Formula  Space group  System  Theory  Remark  Result
Al6GaP2As5  R3m  -  r2SCAN meta-GGA  -  a 3.972 Å; cell parameter along the c axis 68.13 Å
Sn3BeRu8Cr4  Pm-3m  -  DFT-LDA  not the ground state  bulk modulus B0 258 GPa
PbSn3SeS3  Cm  -  r²SCAN+rVV10  -  volume 25.3 Å³ per atom
Au4Ti (100) surface  I4/m  12.9 Å thick  DFT-LDA  doubtful: it includes the strain energy of another functional's geometry  surface energy σ 2.04 J/m2
CeLi2N2  P-3m1  -  HSE06 hybrid DFT  -  theoretical largest energy gap near the Fermi level 2.781 eV; theoretical energy gap between occupied and unoccupied states 2.781 eV
W4Ni9  R-3m  (10-11) surface, 3.9 Å film  r2SCAN meta-GGA  -  average nearest-neighbor distance ⟨dNN⟩ 2.388 Å; film thickness (nucleus to nucleus) 3.174 Å; shortest interatomic distance 2.310 Å
Zr2Se3Te  -  2D sheet  vdW-DF-cx  -  electron affinity χ 5.07 eV
molybdenum mononitride  P3m1  iron substitutional on molybdenum, 1/18 substitution  DFT (PBEsol)  -  electronic density of states near the Fermi level (within about 0.4 eV) 0.522 states/eV per atom; spin polarization near the Fermi level -7.75 %; total spin moment per cell 2.803 Bohr magnetons; maximum spin magnetic moment on a single atom 2.729 Bohr magnetons